Calculations on a neutral Zn vacancy (site 3 of 4) in Mg3IrZn8 (Cm) (36-atom cell, from the pure elements) with r2SCAN (remark: doubtful: a label or description may not fit the structure that was computed) yield a formation enthalpy of 0.19 eV. With HSE06, we obtain for a neutral Te antisite on the P site (TeP) in La6GeP2Te3 (#2) (cell size N_atoms = 36) (remark: doubtful: the average over energy may be far from the value at the Fermi level itself, and can even change the other way) a DOS within ~0.4 eV of E_F of 0.322 states/eV per atom. Calculations on Ca substituting for La in SrLaCu2Sb2 (P-3m1) (1 in 4) with r2SCAN yield an a of 4.452 Å, a lattice parameter c of 8.861 Å, a mean dopant-site bond length (CN = 12) of 3.305 Å and a ΔV_atom/V_atom of -0.564 %. Calculations on Pb substituting for In in InGaAl2O6 (R3m) (1 in 4) with RS-DDH yield a calculated widest gap in the density of states around E_F of 2.044 eV and a calculated highest occupied to lowest unoccupied eigenvalue gap of 0.000 eV. Calculations on antifluorite dipotassium polonide (111) (9.6 Å thick layer) with TASK yield an ionization potential of 3.40 eV. With HSEsol, we obtain for Rh-site Ni (NiRh) in a sheet of AlRhCl6 (site fraction 1/4) an ionization potential of 7.87 eV. With r2SCAN, we obtain for In4PAsSb2 (#38) a calculated density of 5.410 g/cc, a mean nearest-neighbour (NN) spacing of 2.672 Å, an a of 4.441 Å, a lattice parameter b of 8.883 Å, a lattice parameter c of 12.59 Å and an average nearest-neighbor distance around In (CN = 4) of 2.724 Å. With PBEsol, we obtain for the (100) surface of ErMn2Si2 (I4/mmm) (3.8 Å film) a surface energy σ of 2.16 J m-2.